DFT results

The (10-11) surface of Ga8 Pt6 Si1 (R-3, no. 148) (11.7 Å thick film) was studied in DFT-r2SCAN, where its specific surface energy equals 1.27 J/m^2.

The (001) surface of Sr3Cu2Ge3 (Cmcm) (7.9 Å film) was studied in DFT-PBEsol, where its specific surface energy equals 1.00 J/m^2.

Within HISS, the (110) surface of Ru5 Sn1 Ti4 (P4/mmm, no. 123) (4.3 Å thick film) (remark: doubtful: it includes the strain energy of another functional's geometry) is found to have a specific surface energy of 2.67 J/m^2.

Within PET-OMat-S (machine-learned potential), the (100) surface of ordered CdSn0.5Si0.5As2 (I-4, no. 82) (14.9 Å thick film) is found to have a specific surface energy of 0.54 J/m^2.

Experiment gives Ni (fcc, Fm-3m) a mean surface energy of 2.27 J/m² (value for 0 K). The (11-20) surface of hcp nickel (7.3 Å thick film) was studied in EAM (force field), where its specific surface energy equals 2.03 J/m^2.

The (101) surface of Au3 Mg2 Ti1 (P4/mmm, no. 123) (6.0 Å thick film) was studied in DFT-HSE06 (remark: doubtful: it includes the strain energy of another functional's geometry), where its specific surface energy equals 1.23 J/m^2.

The (001) surface of Pb1 Sr2 (Pnma, no. 62) (10.1 Å thick film) was studied in PET-OMat-S (machine-learned potential), where its specific surface energy equals 0.42 J/m^2.

Within SevenNet-l3i5 (machine-learned potential), the (001) surface of FeZn2 (Cmcm) (8.4 Å film) is found to have a specific surface energy of 1.08 J/m^2.

The (101) surface of Ga1 Hf4 Zn1 (P4/mcc, no. 124) (8.1 Å thick film) was studied in rev-vdW-DF2 (remark: doubtful: it includes the strain energy of another functional's geometry), where its specific surface energy equals 1.96 J/m^2.

Within DFT-r2SCAN, the (001) surface of B1 Ba1 Pd4 (Pnma, no. 62) (6.0 Å thick film) is found to have a specific surface energy of 0.98 J/m^2.

The (11-20) surface of Ag1 In5 Ni2 Pd2 (P3m1, no. 156) (8.8 Å thick film) was studied in DFT-HSE06 (remark: doubtful: it includes the strain energy of another functional's geometry), where its specific surface energy equals 0.98 J/m^2.

The (110) surface of Fe2Co5Ni2Si (P4/mmm) (6.9 Å film) was studied in PET-OMat-S (machine-learned potential), where its specific surface energy equals 2.24 J/m^2.